Formula	Space group	Case	Functional	Remark	Result
B1 NbC	-	-	LAK	-	DOS near E_F (about ±0.4 eV) 0.367 states/eV per atom
Ti2ZrS3Se3	P3m1	As substituting for Se (site 1 of 3), 8.33% As	DFT-LDA	-	DOS near E_F (about ±0.4 eV) 0.315 states/eV per atom
HfZr2N3	No. 164	-	DFT (PBEsol)	-	DOS near E_F (about ±0.4 eV) 0.309 states/eV per atom; Voigt–Reuss–Hill shear modulus 164.7 GPa; VRH Young's modulus 411.4 GPa; C11 483.3 GPa; C12 149.9 GPa; C13 187.7 GPa
TaNbC	No. 10	biaxially strained by +1% in the (001) plane ({10-10} in parent hexagonal indices)	r2SCAN meta-GGA	-	DOS near E_F (about ±0.4 eV) 0.306 states/eV per atom
GeSi2C2Sn	No. 156	substitutional gallium on the germanium site, 1/4 substitution	DFT (PBEsol)	-	DOS near E_F (about ±0.4 eV) 0.132 states/eV per atom
Ti3W3Al2C4	No. 164	-	DFT (PBEsol)	-	DOS near E_F (about ±0.4 eV) 0.352 states/eV per atom
NbSi5C3Ge3	P3m1	-	DFT-LDA	-	DOS near E_F (about ±0.4 eV) 0.292 states/eV per atom
inverse perovskite Sc3AlN	-	neutral aluminum-on-nitrogen antisite defect, 40-atom supercell	rVV10	-	DOS near E_F (about ±0.4 eV) 0.479 states/eV per atom
HfTaNb2N4	No. 156	substitutional sulfur on the nitrogen site (next to 3 Hf and 3 Nb), 1/16 substitution	r2SCAN meta-GGA	-	DOS near E_F (about ±0.4 eV) 0.248 states/eV per atom
ZrGeSi	No. 22	(110)-oriented surface, 6.6-Å-thick slab	DFT-LDA	-	DOS near E_F (about ±0.4 eV) 0.546 states/eV per atom
Mo2CuAl5	No. 123	substitutional mercury on the aluminum site (next to 6 Al, 2 Cu and 4 Mo), 20% Hg doping	DFT (PBEsol)	doubtful	DOS near E_F (about ±0.4 eV) 0.424 states/eV per atom
KLaTa2O6	No. 65	substitutional phosphorus on the oxygen site (site 1 of 3), 1/18 substitution	DFT (PBE)	-	DOS near E_F (about ±0.4 eV) 0.285 states/eV per atom